DFT results

EV93 gives orthorhombic intermetallic Cs2CdPb in Cmcm, orthorhombic a mean electron effective mass of 0.54 electron masses. DFT (PBEsol) gives monoclinic Hg3PbSn2Ca3O6Cl6 in Cm, monoclinic a mean electron effective mass of 0.73 electron masses. DFT (PBEsol) gives monoclinic Li4Ge2S5O in Cm, monoclinic a mean electron effective mass of 0.37 electron masses. r2SCAN+D3(BJ) gives a 2D sheet of trigonal MnS2O6F2 (manganese(II) fluorosulfate) in P-3, trigonal (2 ML) (remark: doubtful) a mean electron effective mass of 7.98 electron masses.